1. diamond cubic Si, pair made of a substitutional tellurium impurity and a substitutional gold impurity, charge 0, spin 1/2, about Cs symmetry, nucleus: Si with 3 Si at 2.32 Å and 1 Au at 2.35 Å, 2.35 Å from the atom with the most spin: HSE06 (remark: rough, as it's sensitive to the k-mesh; the isotropic part lacks core polarization) ²⁹Si principal hyperfine coupling constant (smallest in magnitude) 20.5 MHz, median-magnitude eigenvalue of A(²⁹Si) 21.4 MHz, silicon-29 hyperfine interaction along the principal axis of strongest coupling 23.0 MHz
2. α-quartz SiO2 in P3221, Ga on Si's site next to interstitial Li, charge +1, spin 1/2, about C1 symmetry, nucleus: Si with 4 O at 1.59 to 1.70 Å, 1.7 Å from the atom with the most spin: HSE06 (remark: HSE06, which gave the structure, may spread the hole too far; the isotropic part lacks core polarization) ²⁹Si principal hyperfine coupling constant (smallest in magnitude) 29.5 MHz, median-magnitude eigenvalue of A(²⁹Si) 30.7 MHz, silicon-29 hyperfine interaction along the principal axis of strongest coupling 32.1 MHz
3. 4H-SiC in P6₃mc, hexagonal, pair made of vanadium at the silicon position and germanium at the silicon position, 4H polytype, charge 0, spin 1/2, on the hexagonal site of Si and the quasi-cubic site of Si, about Cs symmetry, nucleus: Si with 4 C at 1.87 to 1.89 Å, 3.05 Å from the atom with the most spin, mean of 2 alike: HSE06 (remark: the isotropic part lacks core polarization) ²⁹Si principal hyperfine coupling constant (smallest in magnitude) -25.4 MHz, median-magnitude eigenvalue of A(²⁹Si) -25.9 MHz, silicon-29 hyperfine interaction along the principal axis of strongest coupling -30.6 MHz
4. zircon-type HfSiO₄, cobalt at the hafnium position, charge 0, spin 5/2, about Cs symmetry, nucleus: Si with 4 O at 1.58 to 1.66 Å, 3.3 Å from the atom with the most spin: HSE06 (remark: the isotropic part lacks core polarization) ²⁹Si principal hyperfine coupling constant (smallest in magnitude) 5.38 MHz, median-magnitude eigenvalue of A(²⁹Si) 5.99 MHz, silicon-29 hyperfine interaction along the principal axis of strongest coupling 6.40 MHz